Computed values

According to HISS, L21 AlPd2Ti(110) (d_slab = 15.3 Å) has a density of states within about 0.2 eV of the Fermi energy of 0.456 states/eV per atom.

According to PBEsol, Ca4Pt3(0001) [R-3m, No. 166] (d_slab = 7.9 Å) has a density of states within about 0.2 eV of the Fermi energy of 0.275 states/eV per atom.

According to PBEsol, beta-Mn-type Ag2Pd3S(001) (d_slab = 7.2 Å) has a density of states within about 0.2 eV of the Fermi energy of 0.551 states/eV per atom.

At the vdW-DF3-opt1 level, the (101) surface of Ba5Sr4Mg [P4/mmm] (12.9 Å film) (remark: doubtful) shows a density of states within about 0.2 eV of the Fermi energy of 1.763 states/eV per atom.

According to r2SCAN, AgBaGe2Mg(100) [I-4m2, No. 119] (d_slab = 6.8 Å) has a density of states within about 0.2 eV of the Fermi energy of 0.453 states/eV per atom.

At the r2SCAN level, YFe2BSi [I4mm] shows a density of states within about 0.2 eV of the Fermi energy of 0.438 states/eV per atom, a spin polarization ratio near the Fermi energy of 35.53 % and a largest local magnetic moment (spin contribution) of 2.176 μB.

According to r2SCAN, the (110) surface of HfZrAg2 [P4mm] (9.7 Å film) has a density of states within about 0.2 eV of the Fermi energy of 0.657 states/eV per atom.

At the HSE06 level, KMnTe2(100) [I-4m2, No. 119] (d_slab = 4.3 Å) shows a density of states within about 0.2 eV of the Fermi energy of 0.224 states/eV per atom, a spin polarization ratio near the Fermi energy of 99.99 % and a largest local magnetic moment (spin contribution) of 4.248 μB.

At the PBEsol level, AuCo2Sc4(0001) [R-3m, No. 166] (d_slab = 21.3 Å) shows a density of states within about 0.2 eV of the Fermi energy of 0.620 states/eV per atom.

At the LDA level, CuNi3SbSn2(010) [Cm, No. 8] (d_slab = 9.9 Å) shows a density of states within about 0.2 eV of the Fermi energy of 0.612 states/eV per atom.

According to r2SCAN, the (10-10) surface of ZrCoGa [P-62m] (13.9 Å film) has a density of states within about 0.2 eV of the Fermi energy of 0.747 states/eV per atom.

According to HSE06, Ge2PSc6Te3(010) [C2/m, No. 12] (d_slab = 11.8 Å) has a density of states within about 0.2 eV of the Fermi energy of 0.278 states/eV per atom.

According to PBEsol, Ir5NbTa4 [P4/mmm, No. 123] has a density of states within about 0.2 eV of the Fermi energy of 0.765 states/eV per atom, a Hill shear modulus of 125.8 GPa, a VRH-averaged elastic modulus E of 330.5 GPa, a C11 of 499.3 GPa, a C12 of 151.4 GPa and a C13 of 215.4 GPa.

At the PBEsol level, AgAs2LiRa [I-4m2, No. 119] shows a density of states within about 0.2 eV of the Fermi energy of 0.210 states/eV per atom, a Hill shear modulus of 34.10 GPa, a VRH-averaged elastic modulus E of 84.59 GPa, a C11 of 106.0 GPa, a C12 of 25.27 GPa and a C13 of 37.81 GPa.

At the HSE06 level, CuIn2Sn2(010) [C2/c, No. 15] (d_slab = 11.5 Å) (remark: doubtful) shows a density of states within about 0.2 eV of the Fermi energy of 0.281 states/eV per atom.

At the rev-vdW-DF2 level, CrHfS2Te2 [P2/m, No. 10] (remark: doubtful: the k-mesh, or the interpolation on it, may be too coarse) shows a density of states within about 0.2 eV of the Fermi energy of 0.444 states/eV per atom and a spin polarization ratio near the Fermi energy of 53.13 %.

According to BLYP, a (11-20) film of CoNiCu3 (about 7 Å thick, with Ir for the outermost Co) has a density of states within about 0.2 eV of the Fermi energy of 0.833 states/eV per atom, a spin polarization ratio near the Fermi energy of -41.44 % and a largest local magnetic moment (spin contribution) of 1.663 μB.

At the r²SCAN+D3(BJ)-ATM level, C2In2VZr3 [P3m1, No. 156] shows a density of states within about 0.2 eV of the Fermi energy of 0.377 states/eV per atom.

At the LDA level, AlCu4(10-11) [P-3m1, No. 164] (d_slab = 9.0 Å) shows a density of states within about 0.2 eV of the Fermi energy of 0.373 states/eV per atom.

According to BEEF-vdW, Ge2IrPt(001) [P2_1/m, No. 11] (d_slab = 18.6 Å) has a density of states within about 0.2 eV of the Fermi energy of 0.313 states/eV per atom.

According to HSE06, Au2In2Sn(10-11) [P-3m1, No. 164] (d_slab = 10.1 Å) has a density of states within about 0.2 eV of the Fermi energy of 0.353 states/eV per atom.

At the PBEsol level, Cu5ScY4(110) [P4/mmm, No. 123] (d_slab = 7.2 Å) (remark: doubtful) shows a density of states within about 0.2 eV of the Fermi energy of 0.877 states/eV per atom.

At the HISS level, a two-dimensional crystal of HfNb2Se6 [C2/m, No. 12] (thickness of 2 layers) shows a density of states within about 0.2 eV of the Fermi energy of 0.351 states/eV per atom.

At the r2SCAN level, Pt3Si4Zr2(110) [Cmce, No. 64] (d_slab = 5.1 Å) shows a density of states within about 0.2 eV of the Fermi energy of 0.385 states/eV per atom.